DFT results

B2GP-PLYP-D3(BJ)//ωB97X-D3(BJ) predicts that the gas-phase dissociative electron attachment e⁻ + AsH2(NEt2) → AsH(NEt2) + H⁻ (remark: not checked against measurements) has a thermodynamic threshold energy at 0 K of 2.20 eV.

r2SCAN meta-GGA gives a regular O atom near the interface of amorphous Al2O3 on bixbyite In2O3(001) (1.1 Å into the amorphous Al2O3 from interface 2, total charge +1, reaction: O-H → H on another O, sought towards the channel's middle) (remark: one path at one site in one model; only H's modes are counted; not checked against measurements) a ZPE correction to the forward barrier (H) of -0.142 eV, a zero-point vibrational energy (ZPVE) correction to the forward barrier height, deuterium case of -0.101 eV, a ZPE(transition state) − ZPE(final state) for hydrogen of -0.136 eV, a zero-point energy correction to the reverse barrier for deuterium of -0.096 eV, a zero-point vibrational energy (ZPVE) correction to the energy of reaction, with H of -0.007 eV and a ZPE correction to the reaction energy (D) of -0.005 eV.

HSE06 hybrid DFT gives a Si vacancy near the interface of pseudomorphic Si0.75Ge0.25 on Si(001) (2.1 Å into the Si0.75Ge0.25 from interface 1, at a site bonded to 4 Si, Fermi level at the VBM of Si0.75Ge0.25, against Si) (remark: one site in one model; a nearby site is lower; a lower state of another sort isn't counted; not checked against measurements) a defect formation energy E$_{f}$ for q = +2 of 4.41 eV, a defect formation energy E$_{f}$ for q = +1 of 4.17 eV and a defect formation energy E$_{f}$ for q = 0 of 3.96 eV.

ωB97M-V//ωB97X-D3(BJ) predicts that the gas-phase dissociation Sb(vinyl)3⁺ (rearranged) → Sb(vinyl)2⁺ + C2H3 (remark: not checked against measurements) has a dissociation energy (T = 0 K) of 3.23 eV.

r2SCAN meta-GGA predicts that S solute atom at the [001] symmetric tilt Σ5 (210) grain boundary in face-centred cubic Rh (most stable site, one solute atom per 0.81 nm²) has a shortest S-Rh distance from the solute of 2.18 Å, a net Bader charge of the S solute of -0.28 e and a volume of the Voronoi polyhedron around the S solute of 11.4 Å3.

ωB97M-V//ωB97X-D3(BJ) predicts that the gas-phase dissociation VCl3(NCO)⁻ → VCl2(NCO) + Cl⁻ (remark: not checked against measurements; far from the other functionals) has a dissociation energy (T = 0 K) of 3.60 eV.

r2SCAN meta-GGA gives O-site F in amorphous In-Zn mixed oxide ([In]:[Zn] = 2:1) (at an O site originally bonded to Zn at 2.07 Å, Zn at 2.10 Å, In at 2.17 Å, In at 2.32 Å) (remark: a learned potential made the glass; not checked against measurements; one site in one model) an O vacancy filling energy relative to ½F$_{2}$ (q = +2 empty, q = +1 filled, E$_{F}$ at the CBM, negative if exothermic) of -4.05 eV.

r2SCAN+rVV10 predicts that Pca2₁ Hf$_{0.5}$Zr$_{0.5}$O$_{2}$ with Y on 12.5% and Ta on 12.5% of the cation sites (stress-free, one quasi-random Hf12Zr12Y4Ta4O64 cell, uniform polarization reversal through the tetragonal structure) has a volume per cation site at the transition state of 34.03 Å3 and a calculated energy gap (at the transition state) of 4.28 eV.

r2SCAN + defect scattering theory gives the point defect $\mathrm{Ru_{Al}}$ in nickel monoaluminide (NiAl) (space group Pm$\bar{3}$m) (remark: not checked against measurements) a dilute-limit defect resistivity per at.% of 12.9 μΩ cm per at.%.

PBEsol ΔSCF on r2SCAN+rVV10 geometries gives a Bi atom (bonded to 3 Cl) of gaseous bismuth trichloride (BiCl3) (isolated molecule) (remark: its lab check passed, but lacked some of these elements) a core-level Bi 4f7/2 binding-energy shift (relative to Bi bonded to 3 C in gaseous BiMe3) of 3.15 eV.

rev-vdW-DF2//r2SCAN+rVV10 predicts that bis(ethylcyclopentadienyl)ruthenium adsorbed on a full inhibitor layer of CF3COOH (bound by CF3COOH → C2O2F3* + ½ H2; 6.3 per nm²) on clean Ru(0001) (1.57 nm² cell) (remark: not checked against measurements) has a molecular ΔE$_{ads}$ (negative for binding) of -0.73 eV.

PBEsol on rescaled r2SCAN geometries predicts that vacancy-trapped sulfur in palladium (Pd) (space group Fm$\bar{3}$m) (remark: not checked against measurements; run without spin, though r2SCAN would give the crystal moments) has a log₁₀ c$_{v}$ for 50% S trapping at 100 °C (c$_{v}$ in vacancies per host atom) of -25.3, a log₁₀ c$_{v}$ for 50% S trapping at 400 °C (c$_{v}$ in vacancies per host atom) of -14.8 and a log₁₀ c$_{v}$ for 50% S trapping at 800 °C (c$_{v}$ in vacancies per host atom) of -10.0.